DFT results

Compound, Space group, Method, Result
Ga₂Pd₆As, P6̄2m, r²SCAN, reflectance at a wavelength of 450 nm 52 %; reflectance at a wavelength of 550 nm 60 %; reflectance at a wavelength of 633 nm 57 %; reflectance at a wavelength of 650 nm 55 %
IrSr₄, I4₁/amd, r²SCAN, occupation n_5d per Ir atom 8.9; occupied Ir 5d band center relative to the Fermi level -1.81 eV
Mg4GaSn2, I4/mmm, r²SCAN, reflectance at a wavelength of 450 nm 66 %; reflectance at a wavelength of 550 nm 68 %; reflectance at a wavelength of 633 nm 68 %; reflectance at a wavelength of 650 nm 67 %
Au₃Pd₂Ti₂, C2/m, r²SCAN, avg. Bader vol. (Ti) 9.8 Å^3; avg. Bader vol. (Pd) 16.6 Å^3; avg. Bader vol. (Au) 19.7 Å^3
V₂NbBaO₈, C2/m, r²SCAN+U, average net Bader charge per Ba atom 1.70 e; average net Bader charge per Nb atom 2.82 e; average net Bader charge per V atom 2.23 e; average net Bader charge per O atom -1.12 e
IrNb₂B₂, P4/mbm, r²SCAN, reflectance at a wavelength of 450 nm 49 %; reflectance at a wavelength of 550 nm 50 %; reflectance at a wavelength of 633 nm 50 %; reflectance at a wavelength of 650 nm 51 %
Sn₂AlSr, P2₁/m, r²SCAN, interband imaginary permittivity ε″ at 0.5 eV 18; interband imaginary permittivity ε″ at 0.75 eV 12; interband imaginary permittivity ε″ at 1 eV 13; interband imaginary permittivity ε″ at 1.25 eV 13; interband imaginary permittivity ε″ at 1.5 eV 13; interband imaginary permittivity ε″ at 2 eV 19
C₂H₅ClCuO₄, P2₁/c, r²SCAN+rVV10, average net Bader charge per Cu atom 1.19 e; average net Bader charge per H atom 0.43 e; average net Bader charge per C atom 1.09 e; average net Bader charge per O atom -1.22 e; average net Bader charge per Cl atom -0.63 e